DFT results

Compound & Symmetry & Case & Theory & Remark & Result \\
\hline
Fe7Rh & Im-3m & neutral v_Rh center, 32-atom cell & PBEsol & - & average DOS within approximately ±0.4 eV of the Fermi level 0.967 states/eV per atom; degree of spin polarisation around EF 14.56 %; cell spin magnetic moment 69.31 μB; largest single-site spin moment (m_max) 2.571 μB \\
NaCl-type indium monotelluride & - & Be_In center, 1 in 16 & r2SCAN+SOC & - & average DOS within approximately ±0.4 eV of the Fermi level 0.411 states/eV per atom \\
hexagonal pentatitanium trisilicide & - & Sb_Ti center (15-fold site), 1 in 20 & HSE06 & - & average DOS within approximately ±0.4 eV of the Fermi level 0.469 states/eV per atom \\
SnSi6C4Ge3 & P1 & In_Si center (site 1 of 6), 1 in 18 & r2SCAN & - & average DOS within approximately ±0.4 eV of the Fermi level 0.096 states/eV per atom \\
Cs2TcF6 & P-3m1 & K_Cs center, 16.7% K & PBEsol & - & average DOS within approximately ±0.4 eV of the Fermi level 0.932 states/eV per atom \\
CaScHf2N4 & Imma & - & HSE12s & - & average DOS within approximately ±0.4 eV of the Fermi level 0.145 states/eV per atom \\
La4SnSe3 & I4/mmm & Ti_Sn center, 1 in 4 & PBEsol & - & average DOS within approximately ±0.4 eV of the Fermi level 0.608 states/eV per atom; degree of spin polarisation around EF 8.17 %; cell spin magnetic moment 2.818 μB; largest single-site spin moment (m_max) 1.605 μB \\
W2B (ditungsten boride) & I4/mcm & Al_W center, 1 in 16 & vdW-DF-cx & - & average DOS within approximately ±0.4 eV of the Fermi level 0.483 states/eV per atom \\
Ag3Te & Pm-3m & Au_Ag center, 1 in 24 & HSE03 & - & average DOS within approximately ±0.4 eV of the Fermi level 0.198 states/eV per atom \\
Al4Zr2C5 & C2/m & - & PBEsol & doubtful: it relaxed to a cell whose proportions differ from the given one's by over 8% & average DOS within approximately ±0.4 eV of the Fermi level 0.175 states/eV per atom \\
SrLaGa2 & P-1 & Cd_Ga center (8-fold site), 1 in 16 & r2SCAN & - & average DOS within approximately ±0.4 eV of the Fermi level 0.722 states/eV per atom \\
Ba15LaBi4Se8 & Pm & - & HISS & - & average DOS within approximately ±0.4 eV of the Fermi level 0.580 states/eV per atom \\
TiS & P63/mmc & - & vdW-DF3-opt2 & - & average DOS within approximately ±0.4 eV of the Fermi level 0.643 states/eV per atom \\
CaAuAl4Ge2 & R-3m & neutral Ge_Au center, 32-atom cell & PBEsol & - & average DOS within approximately ±0.4 eV of the Fermi level 0.170 states/eV per atom \\
NbIr2Rh & P4/mmm & - & HISS & - & average DOS within approximately ±0.4 eV of the Fermi level 0.252 states/eV per atom; Hill shear modulus 229.6 GPa; modulus of elasticity (Hill average) 565.6 GPa; elastic stiffness coefficient c11 589.9 GPa; elastic stiffness coefficient c12 221.3 GPa; elastic stiffness coefficient c13 239.9 GPa \\
Ga3Al5N7As & Cm & neutral Li interstitial, 32-atom cell & rev-vdW-DF2 & doubtful: the cell may not be fully relaxed & average DOS within approximately ±0.4 eV of the Fermi level 0.100 states/eV per atom \\
Mg4Ru2IrAu & C2/m & - & mBEEF & doubtful: the average over energy may be far from the value at the Fermi level itself, and can even change the other way & average DOS within approximately ±0.4 eV of the Fermi level 0.913 states/eV per atom \\
PtAlO4 & I4_1md & neutral v_Al center, 24-atom cell & r2SCAN+SOC & - & average DOS within approximately ±0.4 eV of the Fermi level 0.544 states/eV per atom \\
CaY6Se8 & Fm-3m & - & AM05 & doubtful & average DOS within approximately ±0.4 eV of the Fermi level 0.420 states/eV per atom \\
ZrCoC & P-62m & neutral C_i center, 27-atom cell & PBEsol & - & average DOS within approximately ±0.4 eV of the Fermi level 0.496 states/eV per atom; degree of spin polarisation around EF -13.77 %; cell spin magnetic moment 6.435 μB; largest single-site spin moment (m_max) 0.889 μB \\
TaTiWMo5 & P42/mmc & - & HSE06 & - & average DOS within approximately ±0.4 eV of the Fermi level 0.531 states/eV per atom \\
TaWSe3Te & Imm2 & neutral v_Se center (site 2 of 3), 24-atom cell & LDA & - & average DOS within approximately ±0.4 eV of the Fermi level 0.476 states/eV per atom \\
NdPdSb2 & P4/nmm & - & HSE06 & - & average DOS within approximately ±0.4 eV of the Fermi level 0.482 states/eV per atom; degree of spin polarisation around EF 0.84 %; largest single-site spin moment (m_max) 3.074 μB \\
Ti2As & Pnma & Ga_As center, 1 in 8 & r2SCAN & - & average DOS within approximately ±0.4 eV of the Fermi level 0.852 states/eV per atom \\
Zr3Co2PtAl3 & P-62m & Ru_Co center, 1 in 6 & OFR2 & - & average DOS within approximately ±0.4 eV of the Fermi level 0.598 states/eV per atom \\
TiV5Sb2 & P-4m2 & neutral Ti_V center (site 1 of 2), 32-atom cell & BLYP & - & average DOS within approximately ±0.4 eV of the Fermi level 1.191 states/eV per atom \\
VB3 & C2/m & Al_B center (4-fold site), 1 in 18 & LDA & - & average DOS within approximately ±0.4 eV of the Fermi level 0.221 states/eV per atom \\
HfTiNbSi6 & Cm & - & r2SCAN & - & average DOS within approximately ±0.4 eV of the Fermi level 0.526 states/eV per atom \\
Sr2Al3Sn & R-3m & Na substituting for Sr, 1 in 8 & PBEsol & - & average DOS within approximately ±0.4 eV of the Fermi level 0.427 states/eV per atom \\
Cu4BiP10 & R3m & Ge substituting for Bi, 1 in 4 & r2SCAN & - & average DOS within approximately ±0.4 eV of the Fermi level 0.141 states/eV per atom \\
Pt2Si & P31m & Pb substituting for Pt (11-fold site), 1 in 18 & PBEsol & - & average DOS within approximately ±0.4 eV of the Fermi level 0.210 states/eV per atom \\
LaGeI & P-3m1 & neutral O_i center, 24-atom cell & LDA & - & average DOS within approximately ±0.4 eV of the Fermi level 0.234 states/eV per atom \\